ωB97X-D3(BJ) gives the ligand-exchange pathway from GaH₂F + BH₃ to GaH₃ + BH₂F in the gas phase an entropy of reaction at 298 K and 1 bar of -0.4 J/(mol K) and a zero-point vibrational energy contribution to the heat of reaction of 0.0 kJ mol⁻¹.

ωB97X-D3(BJ) gives the ligand-exchange pathway from YCl₃ + AlH(CH₃)₂ to YHCl₂ + Al(CH₃)₂Cl in the gas phase an entropy of reaction at 298 K and 1 bar of 13.0 J/(mol K) and a zero-point vibrational energy contribution to the heat of reaction of -2.7 kJ mol⁻¹.

ωB97X-D3(BJ) gives the gas-phase oxidative addition Ru(Me-amd)2(CO) + CH4 → RuH(Me-amd)2(CH3)(CO) (Me-amd: N,N'-dimethylacetamidinate) (remark: a species has a lower, rearranged form; the path may end in a higher isomer of the product) an entropy of reaction at 298 K and 1 bar of -144.7 J/(mol K) and a zero-point vibrational energy contribution to the heat of reaction of 5.4 kJ mol⁻¹.

PBE0-D3(BJ) predicts that the gas-phase reaction La(Me-amd)3 + H2O → La(OH)(Me-amd)2 + HMe-amd (Me-amd: N,N'-dimethylacetamidinato) (remark: not checked against measurements) has a reaction entropy at 298 K and 1 bar of 35 J/(mol K).

ωB97X-D3(BJ) predicts that the gas-phase silylation Cu(P(CH3)3)(acac) + Si2H6 → Cu(P(CH3)3)(SiH3) + SiH3OC(CH3)(CHC(CH3)(O)) (acac: acetylacetonate) has an entropy of reaction at 298 K and 1 bar of 12.2 J/(mol K) and a zero-point vibrational energy contribution to the heat of reaction of 3.9 kJ mol⁻¹.

ωB97X-D3(BJ) predicts that the ligand-exchange pathway from WH(O)₂Cl + BH₃ to WH₂(O)₂ + BH₂Cl in the gas phase has an entropy of reaction at 298 K and 1 bar of 6.9 J/(mol K) and a zero-point vibrational energy contribution to the heat of reaction of 1.4 kJ mol⁻¹.

ωB97X-D3(BJ) gives the vapour-phase ligand metathesis SiH₂(OCH₃)₂ + SiH₄ → 2 SiH₃OCH₃ an entropy of reaction at 298 K and 1 bar of 28.9 J/(mol K) and a zero-point vibrational energy contribution to the heat of reaction of 1.5 kJ mol⁻¹.

ωB97X-D3(BJ) predicts that the ligand-exchange pathway from In(C₂H₅)Cl₂ + Zn(C₂H₅)₂ to In(C₂H₅)₂Cl + Zn(C₂H₅)Cl in the gas phase has an entropy of reaction at 298 K and 1 bar of -2.7 J/(mol K) and a zero-point vibrational energy contribution to the heat of reaction of 1.7 kJ mol⁻¹.

ωB97X-D3(BJ) gives the gas-phase protolysis Ni(CH2CHCH2)Cp + (CH3)2NNH2 → Ni(CH3N(CH3)NH)Cp + CH3CHCH2 an entropy of reaction at 298 K and 1 bar of 10.3 J/(mol K) and a zero-point vibrational energy contribution to the heat of reaction of -2.7 kJ mol⁻¹.

ωB97X-D3(BJ) predicts that the gas-phase protolysis WH2Cp2 + H2O2 → WH(OOH)Cp2 + H2 has an entropy of reaction at 298 K and 1 bar of -45.6 J/(mol K) and a zero-point vibrational energy contribution to the heat of reaction of -18.0 kJ mol⁻¹.

ωB97X-D3(BJ) predicts that the reaction of Ta(OH)F₄ with H₂O to form Ta(OH)₂F₃ and HF in the gas phase has an entropy of reaction at 298 K and 1 bar of -6.6 J/(mol K) and a zero-point vibrational energy contribution to the heat of reaction of -3.3 kJ mol⁻¹.

ωB97X-D3(BJ) gives the ligand-exchange pathway from RhCl₃ + SiH(CH₃)₃ to RhHCl₂ + SiCl(CH₃)₃ in the gas phase (remark: a ground state's spin is unsure) an entropy of reaction at 298 K and 1 bar of 15.6 J/(mol K) and a zero-point vibrational energy contribution to the heat of reaction of -3.4 kJ mol⁻¹.

PBE0-D3(BJ) gives the gas-phase reaction [CaMe2]2 → 2 CaMe2 (remark: not checked against measurements) a reaction entropy at 298 K and 1 bar of 194 J/(mol K).

ωB97X-D3(BJ) predicts that the gas-phase oxidative addition Rh(EtCp)(CO) + SiH2Cl2 → Rh(SiH2Cl)(EtCp)Cl(CO) has an entropy of reaction at 298 K and 1 bar of -187.8 J/(mol K) and a zero-point vibrational energy contribution to the heat of reaction of 8.5 kJ mol⁻¹.

ωB97X-D3(BJ) (ωB97X-V for some structures) gives the vapor-phase conversion of NiCl₂ into Ni(NH₂)₂Cl₂ via N₂H₄ oxidative addition (remark: spin-contaminated; a species has a lower, rearranged form; the path may end in a higher isomer of the product) an entropy of reaction at 298 K and 1 bar of -164.1 J/(mol K) and a zero-point vibrational energy contribution to the heat of reaction of -8.0 kJ mol⁻¹.

ωB97X-D3(BJ) gives the bimolecular gas-phase insertion step SiHCl + WBr₅ → W(SiHBrCl)Br₄ (remark: the bond is only partly broken in the product) an entropy of reaction at 298 K and 1 bar of -178.0 J/(mol K) and a zero-point vibrational energy contribution to the heat of reaction of 11.4 kJ mol⁻¹.